First-principles data

USr2K3O6 (C2/m, #12) by r2SCAN+U => modulus of the U atomic spin moment with SO coupling 0.85 Bohr magnetons, total spin moment (SOC included) 0.94 μB per formula unit
VTl2F5 (C2/c, #15) by r2SCAN+U => modulus of the V atomic spin moment with SO coupling 1.52 Bohr magnetons
UCe4N5 (I4/mmm, #139) by r2SCAN => modulus of the Ce atomic spin moment with SO coupling 0.52 Bohr magnetons, modulus of the U atomic spin moment with SO coupling 1.36 Bohr magnetons, total spin moment (SOC included) 0.74 μB per formula unit
Bi2MgMnO6 (R3) by r2SCAN+U => modulus of the Mn atomic spin moment with SO coupling 2.59 Bohr magnetons
Ba3Mn2IrO9 (R-3m) by r2SCAN+U => modulus of the Mn atomic spin moment with SO coupling 2.62 Bohr magnetons
SnCrSrBaO6 (F-43m, #216) by r2SCAN+U => modulus of the Cr atomic spin moment with SO coupling 1.73 Bohr magnetons, total spin moment (SOC included) 2.00 μB per formula unit
ThEu2H8 (Immm, #71) by r2SCAN => modulus of the Eu atomic spin moment with SO coupling 6.53 Bohr magnetons
MnPbGe2Cl8 (P-1, #2) by r2SCAN+U+rVV10 => modulus of the Mn atomic spin moment with SO coupling 4.46 Bohr magnetons
TiCsI2Cl (Cmcm, #63) by r2SCAN+U+rVV10 => modulus of the Ti atomic spin moment with SO coupling 1.50 Bohr magnetons
Cr2AlTl2S6 (C2/m, #12) by r2SCAN => modulus of the Cr atomic spin moment with SO coupling 2.69 Bohr magnetons, total spin moment (SOC included) 5.22 μB per formula unit
Ca2PuN2 (R-3m) by r2SCAN+rVV10 => modulus of the Pu atomic spin moment with SO coupling 3.86 Bohr magnetons
Fe2SrI8 (C2/m, #12) by r2SCAN+U+rVV10 => modulus of the Fe atomic spin moment with SO coupling 3.79 Bohr magnetons